DFT results

Mg3In2Cl8 (space group P-3m1); r²SCAN+rVV10; mean atomic volume 27 Å3/atom